Formula & Case & Theory & Remark & Result \\
\hline
In-Ga-O in the amorphous phase (In:Ga at. ratio 1:2) & O atom (bonded to 1 In and 2 Ga; to 2 In and 1 Ga without the defect; 2.67 Å from the defect) at interstitial H (charge -1; as H on metal; nearest metals Ga at 1.8 Å, In at 2.1 Å, In at 2.4 Å, In at 3.3 Å and Ga at 3.5 Å) & LAK on r2SCAN geometries & such values missed their lab check; a learned potential made the glass; usually not the lowest form at this charge; includes a lasting rearrangement of the glass & ¹⁷O quadrupolar coupling constant C_Q 5.52 MHz \\
amorphous mixed oxide of indium, gallium and zinc in the atomic proportions 2:1:1 & O atom (bonded to 2 In and 2 Zn; 3.52 Å from the defect) at an O vacancy with one H 2.6 Å away (charge -1; as H on metal; the missing O was bonded to 2 In and 2 Zn; the metals nearest to the vacant site are Zn at 1.6 Å, In at 1.9 Å, In at 2.1 Å, Zn at 2.5 Å and Zn at 3.5 Å) & HSE06 on r2SCAN geometries & such values missed their lab check; a learned potential made the glass; metals trap two of the electrons, and in HSE06 such forms are almost never as stable as charge +1 & ¹⁷O quadrupolar coupling constant C_Q -2.78 MHz \\
amorphous mixed oxide of indium, gallium and zinc in the atomic proportions 3:1:1 & O atom (bonded to 3 In; 3.34 Å from the defect) at an O vacancy holding one H (charge +1; as H on metal; the missing O was bonded to 2 In and 2 Zn; nearest metals Zn at 1.7 Å, Zn at 1.8 Å, In at 2.5 Å, In at 2.7 Å and Zn at 3.6 Å) & r2SCAN & such values missed their lab check; a learned potential made the glass & ¹⁷O quadrupolar coupling constant C_Q 6.21 MHz; EFG asymmetry parameter η 0.17 \\
In-Zn-O in the amorphous phase (In:Zn at. ratio 5:1) & O atom (bonded to 3 In; 3.33 Å from the defect) at interstitial H (charge -1; as a hydroxyl; nearest metals Zn at 2.3 Å, Zn at 2.6 Å, In at 2.7 Å, In at 2.7 Å and In at 3.0 Å) & r2SCAN & such values missed their lab check; a learned potential made the glass; it may ionize in a larger cell; metals trap two of the electrons, and in HSE06 such forms are almost never as stable as charge +1; includes a lasting rearrangement of the glass & ¹⁷O quadrupolar coupling constant C_Q 3.56 MHz; EFG asymmetry parameter η 0.65 \\
In-Zn-O in the amorphous phase (In:Zn at. ratio 1:2) & O atom (bonded to 1 In and 3 Zn; 2.65 Å from the defect) at an O vacancy holding one H (charge -1; as H on metal; the missing O was bonded to 5 Zn; nearest metals Zn at 1.8 Å, Zn at 1.9 Å, Zn at 2.1 Å, Zn at 2.2 Å and Zn at 2.3 Å) & LAK on r2SCAN geometries & such values missed their lab check; a learned potential made the glass; it may ionize in a larger cell; metals trap two of the electrons, and in HSE06 such forms are almost never as stable as charge +1 & ¹⁷O quadrupolar coupling constant C_Q 1.84 MHz \\
amorphous mixed oxide of indium, gallium and zinc in the atomic proportions 1:1:2 & O atom (bonded to 2 Ga and 1 Zn; 3.30 Å from the defect) at an O vacancy (charge +2; the missing O was bonded to 2 In and 1 Ga; nearest metals In at 2.3 Å, In at 2.3 Å, Ga at 3.2 Å, Ga at 3.3 Å and Ga at 3.3 Å) & r2SCAN & such values missed their lab check; a learned potential made the glass; includes a lasting rearrangement of the glass & ¹⁷O quadrupolar coupling constant C_Q 5.71 MHz; EFG asymmetry parameter η 0.78 \\
Ga-Zn-O in the amorphous phase (Ga:Zn at. ratio 1:1) & O atom (bonded to 2 Ga and 1 Zn; 2.94 Å from the defect) at an O vacancy holding one H (charge -1; as H on metal; the missing O was bonded to 1 Ga and 3 Zn; nearest metals Zn at 1.7 Å, Zn at 1.9 Å, Ga at 2.2 Å, Zn at 2.6 Å and Ga at 3.2 Å) & r2SCAN & such values missed their lab check; a learned potential made the glass; metals trap two of the electrons & ¹⁷O quadrupolar coupling constant C_Q 5.43 MHz; EFG asymmetry parameter η 0.77 \\
amorphous mixed oxide of indium, gallium and zinc in the atomic proportions 5:1:6 & O atom (bonded to 3 In and 1 Zn; 2.69 Å from the defect) at interstitial H (charge -1; as H on metal; nearest metals Zn at 1.7 Å, Zn at 1.9 Å, In at 2.3 Å, Zn at 2.5 Å and Zn at 3.1 Å) & HSE06 on r2SCAN geometries & such values missed their lab check; a learned potential made the glass; usually not the lowest form at this charge; includes a lasting rearrangement of the glass; the sign means little, as η is near 1 & ¹⁷O quadrupolar coupling constant C_Q 2.84 MHz \\